Calculations on polar o-Hf0.5Zr0.5O2 with 6.25% of the cations replaced by Er and 1.56% of the O sites left vacant as compensation (stress-free, Hf15Zr15Er2O63 SQS supercell, one configuration) with r2SCAN+rVV10 (remark: not checked against measurements) yield an average high-frequency dielectric constant ε∞ of 4.83.
With r2SCAN, we obtain for an unsupported 2.99-nm-thick nanosheet with (0001) faces, made of elemental ruthenium (space group P63/mmc, #194) (slab of 14 atomic layers, ordered N adlayer (7.9 atoms/nm²) on the top surface) a relaxed interlayer spacing d_1,2 (layers numbered from the top) of 2.130 Å, a relaxed interlayer spacing d_2,3 (layers numbered from the top) of 2.160 Å and a relaxed interlayer spacing d_3,4 (layers numbered from the top) of 2.128 Å.